Computed values

Q: What does BLYP give for monoclinic SnRuLa (space group C2/m)?
A: The average DOS within approximately ±0.2 eV of the Fermi level is 0.444 states/eV per atom.

Q: What does r2SCAN give for the (110) tetragonal CuAg4 surface (space group I4/m) (13.4 Å film)?
A: The mean nearest-neighbor separation is 2.753 Å, the height difference between the highest and lowest nuclei in the film is 12.30 Å and the minimum atomic pair distance r_min is 2.696 Å.

Task: estimate the r2SCAN result for a neutral platinum vacancy (VPt) in tetragonal Au9PdPt2 (space group P4/mmm) (24-atom cell, from the pure elements).
Answer: defect formation enthalpy ΔHf 0.20 eV

Task: estimate the PBEsol result for the (110) tetragonal CuFe2Zr3 surface (space group P4/mmm) (4.4 Å film).
Answer: WF 3.80 eV

Task: estimate the HSEsol result for the (010) triclinic CdLiCsO2 surface (space group P-1) (22.5 Å film).
Answer: valence band maximum below the vacuum level 4.41 eV

Q: What does EV93 give for the (010) monoclinic NbCaBa2O6 surface (space group C2/m) (5.9 Å film)?
A: The WF is 4.50 eV.

Task: estimate the HSE06 result for the (100) tetragonal Cu2Nb surface (space group I4/mmm) (4.1 Å film).
Answer: average DOS within approximately ±0.2 eV of the Fermi level 0.539 states/eV per atom

Q: What does WC give for a sodium-on-zinc substitution (NaZn) in kesterite copper zinc germanium sulfide (space group I-4) (1 in 4) (remark: doubtful: it includes the strain energy of another functional's geometry)?
A: The substitutional energy is 0.44 eV.

Task: estimate the PBEsol result for a neutral silver-on-gold antisite defect (AgAu) (site 1 of 2) in tetragonal AgAu5Ba8 (space group I-4) (28-atom cell, from the pure elements).
Answer: defect formation enthalpy ΔHf 1.01 eV

Q: What does PET-OMAD-S (machine-learned potential) give for a neutral tellurium self-interstitial (Te_i) in monoclinic ZnY6Te3S2 (space group C2/m) (36-atom cell, from the pure elements) (remark: doubtful: a label or description may not fit the structure that was computed)?
A: The defect formation enthalpy ΔHf is 0.72 eV.

Task: estimate the SCAN result for Ge substituting for Re in ReSTe (space group F-43m) (1 in 16) (remark: doubtful: the moment doesn't fit the electron count, so bands are partly filled on this k-mesh).
Answer: calculated occupied-unoccupied gap 0.000 eV

Q: What does PET-OMAD-S (machine-learned potential) give for the (100) monoclinic BaPt2GeBi surface (space group P21/m) (19.1 Å film)?
A: The γ_surf is 0.57 J/m^2.

Q: What does r2SCAN give for rhombohedral HoRbS2 (space group R-3m) (remark: not the ground state)?
A: The highest spin moment of any atom is 3.961 μ_B.

Task: estimate the r2SCAN result for tetragonal CuAgCo2 (space group I4/mmm).
Answer: net magnetic moment μ 0.95 μB per atom

Task: estimate the PBEsol+DMFT result for Sn substituting for Tl (site 2 of 2) in CoTl2GeO6 (space group R3) (1 in 8).
Answer: largest long-lived d-shell local moment in the paramagnetic state 2.861 μ_B and maximum equal-time d-shell moment 2.889 μ_B

Task: estimate the r2SCAN result for a tin-on-germanium substitution (SnGe) (5-fold site) in tetragonal CoLaGe3 (space group I4mm) (1 in 15).
Answer: substitutional energy 0.57 eV